We ran r²SCAN on Cs4Sr3F10 (I4/mmm) and found that its calculated VBM–CBM gap is 6.74 eV.

We ran r²SCAN on PuMn2Si2 (I4/mmm) and found that its resistivity × MFP, worst axis is 55.7 ×10⁻¹⁶ Ω m².

When FeInGaF₆ (#5) is calculated with r2SCAN+U, the electron band mass is 0.52 m_e.

We ran r²SCAN on HfZrRuRh (#216) (remark: metallic, and in good metals electrons carry most of the heat) and found that its B/G ratio is 4.58, its longitudinal sound velocity vL is 4.64 km s⁻¹, its transverse sound velocity is 1.91 km s⁻¹, its Debye velocity is 2.16 km s⁻¹, its characteristic Debye temperature Θ is 249 K and its minimum lattice thermal conductivity is 0.71 W/m·K.

We ran r2SCAN+rVV10 shifted to the HSE06 gap on CaYCuTe₃ (#63) and found that its refractive index n (λ → ∞) is 2.93, its high-frequency dielectric constant is 8.60, its refractive index n (λ = 589 nm) is 3.38, its birefringence in the long-wavelength limit is 0.032, its 589 nm birefringence is 0.086 and its photon energy at which the direct absorption coefficient reaches 1 μm⁻¹ is 1.76 eV.

We ran HSE06 on YbAl₂Cl₈ (#142) and found that its calculated min. direct gap is 3.86 eV, its calculated band gap in the presence of spin-orbit coupling is 3.21 eV and its calculated Eg^dir (with SOC) is 3.21 eV.

When FeIr3 (Pmmn) is calculated with r²SCAN, the magnetic moment is 0.00 μB/atom.

When PtRuO₄ (#14) is calculated with r²SCAN, the magnetic moment is 0.00 μB/atom.

We ran r²SCAN on Co₉Ge₄B₂ (#121) and found that its elastic modulus c11 is 341 GPa, its elastic modulus c12 is 144 GPa, its elastic modulus c13 is 143 GPa, its elastic modulus c33 is 321 GPa, its elastic modulus c44 is 90.8 GPa and its elastic modulus c66 is 96.3 GPa.

When Cu₅CrCl₁₂ (#12) is calculated with r2SCAN+U+rVV10, the average Cu Bader charge is 0.95 e, the average Cr Bader charge is 1.66 e and the average Cl Bader charge is -0.53 e.

When CaAu₂ (#74) is calculated with r²SCAN, the Ca 3d projected DOS at the Fermi level (states/eV per Ca atom) is 0.25 and the Au 5d projected DOS at the Fermi level (states/eV per Au atom) is 0.047.

When Sc4Ir3 (R-3m) is calculated with r²SCAN, the elastic modulus c11 is 208 GPa, the elastic modulus c12 is 103 GPa, the elastic modulus c13 is 107 GPa, the elastic modulus c33 is 183 GPa, the elastic modulus c44 is 63.3 GPa and the elastic modulus c14 is 15.2 GPa.

When Pd₄SnSb₁₂ (#204) is calculated with r2SCAN+rVV10, the interband ε2 at 3 eV is 18 and the interband ε2 at 5 eV is 6.2.

We ran HSE06 on LiMg₂ScS₄ (#10) and found that its calculated min. direct gap is 2.40 eV and its calculated band gap in the presence of spin-orbit coupling is 2.38 eV.

When Nb₂FeCo₉ (#123) is calculated with r²SCAN, the R(450 nm) is 63 %, the R(550 nm) is 65 %, the R(633 nm) is 66 % and the R(650 nm) is 66 %.

When Sc2MgAl (Fm-3m) is calculated with r²SCAN, the R(450 nm) is 53 %, the R(550 nm) is 59 %, the R(633 nm) is 57 % and the R(650 nm) is 58 %.